r²SCAN predicts that InLu₃S₆ (R3, No. 146) (on the lattice of Y3InS6) has a frequency of the lowest Γ-point optical mode (negative values denote imaginary frequencies) of 66.38 cm⁻¹, a mean electronic dielectric constant ε∞ of 6.211, an orientationally averaged refractive index in the long-wavelength limit of 2.492 and a birefringence n∥ − n⊥ relative to the optic axis of -0.024.
MACE-MPA-0 (machine-learned potential) gives GaSiSrZn₂ (I4mm, No. 107) (+2.4% uniaxial strain along [100]) a frequency of the lowest Γ-point optical mode (negative values denote imaginary frequencies) of 52.18 cm⁻¹.
r²SCAN predicts that ordered In₀.₅Al₀.₅S (I4/mcm, No. 140) has a frequency of the lowest Γ-point optical mode (negative values denote imaginary frequencies) of 51.43 cm⁻¹.
HISS gives MgO₃V (Cmcm, No. 63) (+1.6% biaxial strain in the (100) plane) a frequency of the lowest Γ-point optical mode (negative values denote imaginary frequencies) of 114.8 cm⁻¹.
HSE06 predicts that AuClRb₂ (Cmcm, No. 63) (-1.2% uniaxial strain along [010]) has a frequency of the lowest Γ-point optical mode (negative values denote imaginary frequencies) of 24.60 cm⁻¹.
MACE-MPA-0 (machine-learned potential) predicts that FeNi₄ (Immm, No. 71) has a frequency of the lowest Γ-point optical mode (negative values denote imaginary frequencies) of 120.2 cm⁻¹.
r²SCAN predicts that AlFe₄Si₂V (R3̄m, No. 166) (-0.75% biaxial strain in the (10-10) plane) has a frequency of the lowest Γ-point optical mode (negative values denote imaginary frequencies) of 212.8 cm⁻¹.
HISS gives C₂MgMnO₆ (R3̄, No. 148) a frequency of the lowest Γ-point optical mode (negative values denote imaginary frequencies) of 184.1 cm⁻¹.
r²SCAN predicts that wurtzite GaN (P63mc) (+1% biaxial strain in the (10-10) plane) has a frequency of the lowest Γ-point optical mode (negative values denote imaginary frequencies) of 142.0 cm⁻¹, a mean electronic dielectric constant ε∞ of 5.496 and an orientationally averaged refractive index in the long-wavelength limit of 2.344. When unstrained GaN (hexagonal, P63mc) is measured, the refractive index is 2.4. When unstrained GaN (wurtzite, P63mc) is measured, the electronic permittivity is 5.35 (high-frequency).
HSE06 gives CdHgZn2Se4 (P-42m) a frequency of the lowest Γ-point optical mode (negative values denote imaginary frequencies) of 35.18 cm⁻¹.
GGA-PBEsol gives AgBaCaZn (Amm2, No. 38) a frequency of the lowest Γ-point optical mode (negative values denote imaginary frequencies) of 76.49 cm⁻¹, an electron-phonon interaction constant lambda of 0.327 and an electron mean free path at room temperature of 6.571 nm.
PET-OMat-S (machine-learned potential) predicts that ordered ScMoSn₀.₇₅Ge₀.₂₅ (I4mm, No. 107) has a frequency of the lowest Γ-point optical mode (negative values denote imaginary frequencies) of 40.62 cm⁻¹.